Computed values

Rb3BAs2 (No. 15), V_B (q = 0) center, B-rich conditions by r²SCAN+rVV10 => formation energy before geometry optimization 2.44 eV, net moment change 1 μB
Cs2LiAl3F12 (No. 166), V_F center, 18h position, fractional coordinates 0.14, 0.86, 0.93 by DD-RSH-CAM => (+/0) thermodynamic transition level above the valence band edge 10.64 eV, (+/0) thermodynamic transition level below the conduction band edge 3.39 eV, (0/−) thermodynamic transition level above the valence band edge 11.52 eV, (0/−) thermodynamic transition level below the conduction band edge 2.50 eV